Computed values

crystal  space group  case  method  remark  result
InZn2PN4  No. 31  mercury on the zinc site, site fraction 1/8  GAM  -  calculated widest DOS gap near the Fermi level EF 1.387 eV; calculated energy separation between the highest filled and lowest empty states 1.387 eV
Ag5Pd5Mg2  No. 12  -  SevenNet-l3i5 (machine-learned potential)  -  cell volume per atom 16.8 Å3/atom
Ir3Co5Ti8  No. 139  -  DFT (PBEsol)  -  density of states N(E) averaged over approximately EF ± 0.4 eV 0.987 states/eV per atom; DOS spin polarization near EF 17.03 %; largest on-site spin moment 1.153 μB
GaZnTi  No. 187  neutral gallium-on-titanium antisite, relative to the pure elements, supercell of 36 atoms  DFT (PBEsol)  -  formation enthalpy 1.45 eV
Zn2Ba4PNAs2  No. 6  -  DFT (r2SCAN)  doubtful  average electron effective mass 0.33 m_e
EuCaPBr  No. 10  -  DFT (PBEsol)  -  largest on-site spin moment 6.562 μB; mixing energy relative to Eu2PBr and Ca2PBr in the R-3m structure 12.28 meV/atom
MnAu7  I4/mmm  neutral Mn vacancy, 32-atom cell, Au-rich  SOGGA  doubtful: it includes the strain energy of another functional's geometry  formation enthalpy 0.66 eV
ordered PdIn0.5Al0.5  No. 123  (110) facet, film thickness 13.0 Å  hybrid DFT (HSE06)  doubtful  work function Φ 4.65 eV
Sc8Ta  I4/mmm  -  DFT (PBEsol)  -  cell volume per atom 22.5 Å3/atom
Mg3Y3Rh2Zn  P-62m  (10-10) surface, 12.8 Å film  hybrid DFT (HSE06)  -  calculated VBM–CBM gap 0.00 eV
MgZn3O4  Cmcm  (010) surface, 7.8 Å film  DFT (PBEsol)  -  ionization energy 4.91 eV
CuFe3Sc2  No. 194  (10-10) facet, film thickness 12.5 Å  r²SCAN+rVV10  -  magnetic moment 1.02 μ_B/atom
K2Ca2PAs  P4mm  neutral H interstitial, 24-atom cell, from the pure elements  DFT-LDA  doubtful: it includes the strain energy of another functional's geometry  formation enthalpy 1.03 eV
Mo6VNb  No. 123  rhenium on the molybdenum site (site 2 of 3), site fraction 1/24  vdW-DF-cx  doubtful: it includes the strain energy of another functional's geometry  energy of substitution -0.21 eV
Fe3Sr2O3S2  No. 55  neutral oxygen-site vacancy (3-fold site), 40-site supercell  DFT (PBEsol)  -  avg. 1NN radial relaxation around the defect (+ outward, − inward) -0.088 Å; largest atomic shift in the host crystal 0.141 Å
RuSrP  No. 129  (100) facet, film thickness 6.0 Å  r²SCAN+SOC  -  γ_surf 1.22 J/m^2
bulk Janus 2H-MoSSe  -  two-dimensional (2D) nanosheet, 4-layer  SCAN  doubtful  work function Φ 6.07 eV
ScZrSi  P4/nmm  neutral Sc-on-Zr antisite, 24-atom cell, from the pure elements  r²SCAN+SOC  -  formation enthalpy 0.02 eV
AgYS2  No. 113  (001) facet, film thickness 8.2 Å  r²SCAN+SOC  -  γ_surf 0.60 J/m^2
AlAgTeSe  No. 24  -  B1WC  -  calculated VBM–CBM gap 1.63 eV
Cs2TlMnCl6  -  (110) film, about 8 Å thick (on the ordered crystal's own axes)  DFT (r2SCAN)  -  ionization energy 6.00 eV
NaNdSe2  R-3m  (11-20) surface, 6.3 Å film  DFT (PBEsol)  -  electron affinity χ 3.90 eV
Al5Fe3  No. 123  neutral aluminum-site vacancy (site 3 of 3), Al-rich environment, 32 atoms per supercell  DFT (r2SCAN)  doubtful  formation enthalpy 2.23 eV
CrCdTlCl6  No. 149  (11-20) facet, film thickness 6.5 Å  DFT (r2SCAN)  -  ionization energy 7.22 eV